HfZnAl (Imma)
functional: GGA-PBEsol
enthalpy of formation: -0.39 eV atom⁻¹

NaCu2Ga3 (Cmcm, orthorhombic)
functional: r²SCAN
bulk elastic modulus: 67 GPa

Sm2Ir2Cd (Immm, orthorhombic)
functional: r²SCAN
remark: 4f moments left out
magnetic moment: 0.00 Bohr magnetons per atom

Sc15In16GaO48 (R3)
functional: r2SCANh
atomic volume: 12.1 A^3/atom

Ca7CdHf12O32 (Cm, monoclinic)
functional: r²SCAN
shear modulus: 51 GPa
E: 136 GPa

Gd3In5O12 (Ia-3d)
functional: r²SCAN
bulk elastic modulus: 141 GPa

Cd2Sn2AsP3 (C2, monoclinic)
functional: G0W0 from r2SCAN
computed difference between the direct and fundamental G0W0 band gaps without excitonic effects: 0.00 eV

C6Te2F12 (P2_1/c, monoclinic)
functional: r²SCAN
bulk elastic modulus: 6 GPa